Computed values

r2SCAN meta-GGA run on Mo3Si (Pm-3n), neutral point defect Va_Mo, removed Mo referred to the pure element (remark: not checked against measurements) finished: defect formation energy = 2.2 eV
r2SCAN+rVV10 on rescaled r2SCAN geometries run on V2AlC (P6_3/mmc), neutral point defect Va_Al, removed Al referred to the pure element (remark: not checked against measurements) finished: defect formation energy = 3.1 eV
PBEsol on rescaled r2SCAN geometries run on TaN (P-6m2), neutral point defect Va_Ta, removed Ta referred to the pure element (remark: not checked against measurements) finished: defect formation energy = 3.7 eV
PBEsol on rescaled r2SCAN geometries run on TiSi (Pnma), neutral point defect Va_Ti, removed Ti referred to the pure element (remark: not checked against measurements) finished: defect formation energy = 3.4 eV
RPBE on rescaled r2SCAN geometries run on VSi2 (P6_222), neutral point defect Va_V, removed V referred to the pure element (remark: not checked against measurements) finished: defect formation energy = 3.0 eV
PBEsol on rescaled r2SCAN geometries run on TiB2 (P6/mmm), neutral point defect Va_Ti, removed Ti referred to the pure element (remark: not checked against measurements) finished: defect formation energy = 5.6 eV
r2SCAN+rVV10 on rescaled r2SCAN geometries run on Ti2AlC (P63/mmc), neutral Ti vacancy, reconstructed, with one Al atom moved from its own site to a site of Ti, removed Ti referred to the pure element (remark: not checked against measurements) finished: defect formation energy = 4.7 eV
PBEsol on rescaled RPBE geometries run on Ni (Fm-3m), neutral point defect Va_Ni, ferromagnetic (remark: not checked against measurements) finished: defect formation energy = 1.6 eV; vs measured: Ni (Fm-3m): vacancy formation energy 1.54 eV (two-state trapping model analysis, positron lifetime)
r2SCAN meta-GGA run on Ag (Fm-3m), neutral Ag vacancy (remark: not checked against measurements) finished: defect formation energy = 0.8 eV; vs measured: Ag (Fm-3m): vacancy formation energy 1.09 eV (near the melting point, equilibrium measurements)
r2SCAN+rVV10 on rescaled r2SCAN geometries run on Cu (Fm-3m), neutral Cu vacancy (remark: not checked against measurements) finished: defect formation energy = 1.3 eV; vs measured: Cu (fcc, Fm-3m): vacancy formation energy 1.14 eV (zero-Zn end of Cu-Zn alloy series, positron annihilation)
r2SCAN meta-GGA run on PtAl2 (Fm-3m), neutral point defect Va_Pt, removed Pt referred to the pure element (remark: not checked against measurements) finished: defect formation energy = 3.9 eV
r2SCAN+rVV10 on rescaled r2SCAN geometries run on CoSi (P2_13), neutral point defect Va_Co, removed Co referred to the pure element (remark: not checked against measurements) finished: defect formation energy = 1.3 eV
PBEsol on rescaled r2SCAN geometries run on HfC (Fm-3m), neutral Hf vacancy, reconstructed, with host C displaced off the lattice sites, removed Hf referred to the pure element (remark: not checked against measurements) finished: defect formation energy = 9.0 eV
RPBE on rescaled r2SCAN geometries run on Nb2N (P-31m), neutral point defect Va_N, the lowest of the inequivalent N sites, removed N referred to the pure element (remark: not checked against measurements) finished: defect formation energy = 2.9 eV
PBEsol on rescaled r2SCAN geometries run on Nb (Im-3m), neutral point defect Va_Nb (remark: not checked against measurements) finished: defect formation energy = 2.9 eV; vs measured: Nb (bcc, Im-3m): vacancy formation energy 2.65 eV